Computed values

trigonal Sn2PtSe6 (P-31m, No. 162), nanosheet, 1L
functional: r²SCAN+rVV10
formation energy: -0.4 eV atom⁻¹

monoclinic In7N2P3As2 (Cm, No. 8)
functional: MACE-MPA-0 (machine-learned potential)
formation energy: -0.1 eV atom⁻¹

orthorhombic YTeO (Cmce, No. 64)
functional: SCAN+rVV10
remark: doubtful: it includes the strain energy of another functional's geometry
formation energy: -2.5 eV atom⁻¹

MgLaPt (P4/nmm)
functional: DFT (PBEsol)
formation energy: -0.8 eV atom⁻¹